DFT results

Formula, System, Functional, log10 of the electron carrier density n (cm⁻³) at room temperature
w-AlN, "density: 18, kelvin: 300, masses: electron 0.31 hole 1.78", py-sc-fermi, 6.5